crystal & space group & theory & result \\
\hline
Sn$_2$SeCl$_2$ & No. 166 & r2SCAN+rVV10 & absolute value of the nuclear quadrupole coupling constant of chlorine 4.28 MHz; highest Cl NQR frequency 2.14 MHz \\
TaVSe$_3$ & No. 12 & r2SCAN+rVV10 & absolute value of the nuclear quadrupole coupling constant of vanadium 4.97 MHz; highest V NQR frequency 0.972 MHz \\
ZnGa$_6$Al & No. 12 & DFT-r2SCAN & absolute value of the nuclear quadrupole coupling constant of aluminum 6.60 MHz; highest Al NQR frequency 1.88 MHz \\
TaNiTe$_2$ & No. 53 & r2SCAN+rVV10 & absolute value of the nuclear quadrupole coupling constant of tantalum 1325 MHz; highest Ta NQR frequency 283 MHz \\
PdCr(NH$_3$)$_4$O$_4$ & No. 141 & r2SCAN+rVV10 & absolute value of the nuclear quadrupole coupling constant of oxygen 1.93 MHz; highest O NQR frequency 0.579 MHz; N-site V$_{zz}$ -2.73 ×10²¹ V/m²; (V$_{xx}$ − V$_{yy}$)/V$_{zz}$ at the N site 0.12; absolute value of the nuclear quadrupole coupling constant of nitrogen 1.35 MHz; highest N NQR frequency 1.05 MHz \\
C$_{24}$H$_{26}$Cl$_2$CoN$_4$O$_{16}$ & No. 2 & r2SCAN+rVV10 & absolute value of the nuclear quadrupole coupling constant of chlorine 2.03 MHz; highest Cl NQR frequency 1.14 MHz \\
Sr3Ir4Ga4 & I-43m & DFT-r2SCAN & absolute value of the nuclear quadrupole coupling constant of gallium 45.4 MHz; highest Ga NQR frequency 22.7 MHz \\
NbIr$_2$Cu & No. 139 & DFT-r2SCAN & absolute value of the nuclear quadrupole coupling constant of copper 11.5 MHz; highest Cu NQR frequency 5.73 MHz \\
Ti2MoCo6Ni3 & R3m & DFT-r2SCAN & absolute value of the nuclear quadrupole coupling constant of nickel 8.66 MHz; highest Ni NQR frequency 4.44 MHz \\
CaMnSi & No. 129 & DFT-r2SCAN & absolute value of the nuclear quadrupole coupling constant of manganese 12.9 MHz; highest Mn NQR frequency 3.86 MHz; Si-site V$_{zz}$ 0.61 ×10²¹ V/m²; (V$_{xx}$ − V$_{yy}$)/V$_{zz}$ at the Si site 0.00 \\
Cr2Rh6Pd & C2/m & DFT-r2SCAN & absolute value of the nuclear quadrupole coupling constant of palladium 57.8 MHz; highest Pd NQR frequency 16.6 MHz \\
NiBO3 & R-3c & r2SCAN+U & absolute value of the nuclear quadrupole coupling constant of boron 2.71 MHz; highest B NQR frequency 1.36 MHz; O-site V$_{zz}$ -10.4 ×10²¹ V/m²; (V$_{xx}$ − V$_{yy}$)/V$_{zz}$ at the O site 0.45; absolute value of the nuclear quadrupole coupling constant of oxygen 6.42 MHz; highest O NQR frequency 1.85 MHz \\
CrTiAsO$_6$ & No. 163 & r2SCAN+U & absolute value of the nuclear quadrupole coupling constant of titanium 19.7 MHz; highest Ti NQR frequency 4.22 MHz; As-site V$_{zz}$ 0.45 ×10²¹ V/m²; (V$_{xx}$ − V$_{yy}$)/V$_{zz}$ at the As site 0.01; absolute value of the nuclear quadrupole coupling constant of arsenic 3.38 MHz; highest As NQR frequency 1.69 MHz \\
RbGdZnSe3 & Cmcm & r2SCAN+rVV10 & absolute value of the nuclear quadrupole coupling constant of gadolinium 201 MHz; highest Gd NQR frequency 101 MHz; Zn-site V$_{zz}$ -3.93 ×10²¹ V/m²; (V$_{xx}$ − V$_{yy}$)/V$_{zz}$ at the Zn site 0.25; absolute value of the nuclear quadrupole coupling constant of zinc 11.6 MHz; highest Zn NQR frequency 3.44 MHz \\
ScCrMn & I212121 & DFT-r2SCAN & absolute value of the nuclear quadrupole coupling constant of chromium 6.24 MHz; highest Cr NQR frequency 3.51 MHz; Mn-site V$_{zz}$ -3.20 ×10²¹ V/m²; (V$_{xx}$ − V$_{yy}$)/V$_{zz}$ at the Mn site 0.27; absolute value of the nuclear quadrupole coupling constant of manganese 25.5 MHz; highest Mn NQR frequency 7.55 MHz \\
SrCaZn2 & Amm2 & DFT-r2SCAN & absolute value of the nuclear quadrupole coupling constant of calcium 0.989 MHz; highest Ca NQR frequency 0.205 MHz \\
KSb$_4$F$_{13}$ & No. 82 & DFT-r2SCAN & absolute value of the nuclear quadrupole coupling constant of antimony 481 MHz; highest Sb NQR frequency 144 MHz \\
LaZrTaIr2 & I-4m2 & DFT-r2SCAN & absolute value of the nuclear quadrupole coupling constant of zirconium 51.9 MHz; highest Zr NQR frequency 15.6 MHz; Ta-site V$_{zz}$ 18.8 ×10²¹ V/m²; (V$_{xx}$ − V$_{yy}$)/V$_{zz}$ at the Ta site 0.00; absolute value of the nuclear quadrupole coupling constant of tantalum 1438 MHz; highest Ta NQR frequency 308 MHz \\
GdOI & No. 129 & r2SCAN+rVV10 & absolute value of the nuclear quadrupole coupling constant of oxygen 0.311 MHz; highest O NQR frequency 0.093 MHz; I-site V$_{zz}$ -4.97 ×10²¹ V/m²; (V$_{xx}$ − V$_{yy}$)/V$_{zz}$ at the I site 0.00; absolute value of the nuclear quadrupole coupling constant of iodine 82.6 MHz; highest I NQR frequency 24.8 MHz \\
FeRh$_2$Zn & No. 123 & DFT-r2SCAN & absolute value of the nuclear quadrupole coupling constant of zinc 0.719 MHz; highest Zn NQR frequency 0.216 MHz \\
Rb$_2$InNpCl$_6$ & No. 14 & r2SCAN+U & absolute value of the nuclear quadrupole coupling constant of indium 23.0 MHz; highest In NQR frequency 3.77 MHz \\
Sc$_2$TiRu$_5$Si$_2$ & No. 127 & DFT-r2SCAN & absolute value of the nuclear quadrupole coupling constant of titanium 5.32 MHz; highest Ti NQR frequency 1.14 MHz; Si-site V$_{zz}$ 0.27 ×10²¹ V/m²; (V$_{xx}$ − V$_{yy}$)/V$_{zz}$ at the Si site 0.46 \\
ZnBeS$_2$ & No. 31 & DFT-r2SCAN & absolute value of the nuclear quadrupole coupling constant of beryllium 0.077 MHz; highest Be NQR frequency 0.039 MHz \\
Ba2CuZn6Al & R-3m & DFT-r2SCAN & absolute value of the nuclear quadrupole coupling constant of copper 5.13 MHz; highest Cu NQR frequency 2.56 MHz; Zn-site V$_{zz}$ -5.24 ×10²¹ V/m²; (V$_{xx}$ − V$_{yy}$)/V$_{zz}$ at the Zn site 0.10; absolute value of the nuclear quadrupole coupling constant of zinc 15.5 MHz; highest Zn NQR frequency 4.63 MHz \\
CuInTiS$_4$ & No. 74 & DFT-r2SCAN & absolute value of the nuclear quadrupole coupling constant of indium 148 MHz; highest In NQR frequency 24.7 MHz; Ti-site V$_{zz}$ 0.85 ×10²¹ V/m²; (V$_{xx}$ − V$_{yy}$)/V$_{zz}$ at the Ti site 0.27; absolute value of the nuclear quadrupole coupling constant of titanium 5.08 MHz; highest Ti NQR frequency 1.08 MHz \\
Rb$_3$Bi$_2$InS$_6$ & No. 12 & r2SCAN+rVV10 & absolute value of the nuclear quadrupole coupling constant of indium 31.7 MHz; highest In NQR frequency 5.22 MHz \\
Sc$_4$Co$_2$PtZn & No. 166 & DFT-r2SCAN & absolute value of the nuclear quadrupole coupling constant of zinc 2.66 MHz; highest Zn NQR frequency 0.723 MHz \\
HfTa$_2$Fe$_9$ & No. 166 & DFT-r2SCAN & absolute value of the nuclear quadrupole coupling constant of tantalum 463 MHz; highest Ta NQR frequency 99.3 MHz \\
ZrTi$_2$Ga$_2$ & No. 127 & DFT-r2SCAN & absolute value of the nuclear quadrupole coupling constant of titanium 18.5 MHz; highest Ti NQR frequency 3.93 MHz; Ga-site V$_{zz}$ 6.39 ×10²¹ V/m²; (V$_{xx}$ − V$_{yy}$)/V$_{zz}$ at the Ga site 0.47; absolute value of the nuclear quadrupole coupling constant of gallium 26.4 MHz; highest Ga NQR frequency 13.7 MHz \\
Ca$_2$Ni$_2$Ga & No. 71 & DFT-r2SCAN & absolute value of the nuclear quadrupole coupling constant of nickel 17.5 MHz; highest Ni NQR frequency 8.81 MHz; Ga-site V$_{zz}$ 8.23 ×10²¹ V/m²; (V$_{xx}$ − V$_{yy}$)/V$_{zz}$ at the Ga site 0.44; absolute value of the nuclear quadrupole coupling constant of gallium 34.0 MHz; highest Ga NQR frequency 17.6 MHz \\
RbKGa2H8 & R-3 & DFT-r2SCAN & absolute value of the nuclear quadrupole coupling constant of potassium 0.723 MHz; highest K NQR frequency 0.361 MHz; Ga-site V$_{zz}$ 0.63 ×10²¹ V/m²; (V$_{xx}$ − V$_{yy}$)/V$_{zz}$ at the Ga site 0.00; absolute value of the nuclear quadrupole coupling constant of gallium 2.60 MHz; highest Ga NQR frequency 1.30 MHz \\
Cs2HgZn2Cl6 & P-1 & r2SCAN+rVV10 & absolute value of the nuclear quadrupole coupling constant of zinc 16.6 MHz; highest Zn NQR frequency 4.55 MHz \\